Computed values

Compound & Symmetry & Case & Method & Remark & Result \\
\hline
amorphous TiO2 & - & reaction Ti-O + HF → Ti-F + H-O of one molecule with one Ti-O bond, at one 1.79 Å bond picked for a low product, with the attacked Ti bonded to 5 O, and the leaving O to 2 Ti at an angle of 138° to the bond, in the product & r²SCAN+rVV10 & a learned potential made the glass; other bonds change too; the attacked bond doesn't fully break & Ti(attacked)–O(leaving) distance 1.96 Å; d(Ti–F) between the attacked atom and the F from the molecule 1.76 Å; r(F_mol···H_transferred) 3.27 Å; distance between the leaving O and the transferred H 0.99 Å \\
bare Ru(0001) slab & - & reaction [C2H5O]* + HfCp(NMe2)3 → NMe2* + [C2H5O]Hf(C5H5)(NMe2)2 (HfCp(NMe2)3 = (cyclopentadienyl)tris(dimethylamido)hafnium) at a full inhibitor layer of ethanol (bound by EtOH → C2H5O* + ½ H2; 5.7 per nm²), less one molecule per cell,, 1.57 nm² cell & rev-vdW-DF2//r²SCAN+rVV10 & not checked against measurements; the separated products may be too high & ΔE$_{r}$ for non-interacting reactants going to non-interacting products 0.29 eV \\
isolated Re atom on a suspended pristine 1H-MoSe$_{2}$ monolayer & - & - & r²SCAN+rVV10 & this method missed its lab check; a second code binds it more weakly & depth of the deepest binding site below the free-atom energy (positive if bound) 2.51 eV; ΔE$_{TS}$ for atom permeation, referenced to the gas-phase atom -1.27 eV \\
free-standing (001) slab of polar orthorhombic (Pca21) Hf$_{0.5}$Zr$_{0.5}$O$_{2}$ with 3 cation layers & - & polar axis c, Hf and Zr in alternate planes, 1×2 cell, with 1 × (O²⁻ added on the positive face and O²⁻ taken off on the negative face) per 53 Å² cell, faces named by its polarization as cut & one-shot HSE06 on r²SCAN+rVV10 orbitals and geometries & not checked against measurements & bulk energy difference ΔE, parent phase minus monoclinic (P21/c) phase 66.7 meV per cation \\
rhombohedral MoS$_{2}$ & - & substitutional In impurity at the Mo site (In$_{\mathrm{Mo}}$) & r²SCAN+rVV10 & the spin is unsure & unpaired-electron count n$_{unp}$ at a net charge of -2 1; unpaired-electron count n$_{unp}$ at a net charge of -3 0.0; on-site magnetic moment of In in the -2 charge state, integrated over the PAW sphere 0.02 μB \\
Ti(NH$_{2}$)Cl$_{4}$(a) → Ti(NH$_{2}$)Cl$_{3}$(a) + Cl(a) on TiN(100)-N/Ti & - & - & harmonic transition-state theory on optB88-vdW//rev-vdW-DF2 & the same calculation in rev-vdW-DF2 missed its lab check on barriers & log10 k$_{fwd}$ (s⁻¹) at 200 °C 5.5; log10 k$_{fwd}$ (s⁻¹) at 300 °C 6.8; log10 k$_{fwd}$ (s⁻¹) at 400 °C 7.7; log10 of the backward rate constant in site⁻¹ s⁻¹ at 300 °C and unit coverages 0.1 \\
loss of H⁺ from [Cr(H$_{2}$PO$_{4}$)(H$_{2}$O)$_{5}$]²⁺ to form [Cr(HPO$_{4}$)(H$_{2}$O)$_{5}$]⁺ in aqueous solution & - & ligand, in any protonation state: phosphate & ωB97M-V/C-PCM//B3LYP-D4 with no outer waters and a literature proton hydration energy & the same calculation in ωB97M-V/SMD missed its lab check & pK_a at 25 °C -5.2 \\
the reaction MoF6* → MoF5* + F* on Mo(110) precovered with 7.1 F per nm² & - & 1.12 nm² cell & harmonic transition-state theory on optB88-vdW//rev-vdW-DF2 & the same calculation in rev-vdW-DF2 missed its lab check on clean surfaces' barriers; the layer rearranges into a higher form than its reference, and a lower one may exist; an adsorbed state may be short-lived; no saddle, as the path falls straight to the products; further bonds break past the saddle & log10 k$_{fwd}$ (s⁻¹) at 200 °C 10.0; log10 k$_{fwd}$ (s⁻¹) at 300 °C 10.1; log10 k$_{fwd}$ (s⁻¹) at 400 °C 10.2 \\
underdense amorphous InGaZnO$_{4}$ of density 4.75 g/cm³ & - & In atom (bonded to 4 O; to 5 O without the defect; 2.53 Å from the defect) at an O vacancy holding one H (charge +1; as H on metal; the missing O was bonded to 1 In, 1 Ga and 2 Zn; nearest metals Zn at 1.7 Å, Zn at 1.9 Å, Ga at 2.2 Å, In at 2.5 Å and Zn at 3.1 Å) & LAK on r²SCAN geometries & such values missed their lab check, which had only other elements; a learned potential made the glass & C_Q (e²qQ/h) of ¹¹⁵In 298 MHz \\
the gas-phase dissociation Ti(NMe2)(OH)⁺ → Ti(OH)⁺ + NMe2 & - & - & ωB97M-V//ωB97X-D3(BJ) & not checked against measurements; unsure, as CCSD(T) disagrees & energy change on dissociation at 0 K 3.76 eV \\
gas-phase ion-pair formation e⁻ + SeCl(NEtMe) → SeCl⁻ + NEtMe⁺ (rearranged) + e⁻ & - & - & B2GP-PLYP-D3(BJ)//ωB97X-D3(BJ) & not checked against measurements & 0 K thermochemical limit for the reaction 5.14 eV \\
CuSe2 & Pnnm & r2SCAN structure, axes c < a < b & HSE06 & - & product of bulk resistivity and electron mean free path for current along a, with constant mean free path 11.1 ×10⁻¹⁶ Ω m²; ρλ along the b axis at constant λ 16.3 ×10⁻¹⁶ Ω m²; ρ₀λ product along c (constant mean free path approximation) 14.3 ×10⁻¹⁶ Ω m²; ρ×λ figure of merit (constant mean free path, from the isotropic average of the conductivity tensor) 13.6 ×10⁻¹⁶ Ω m² \\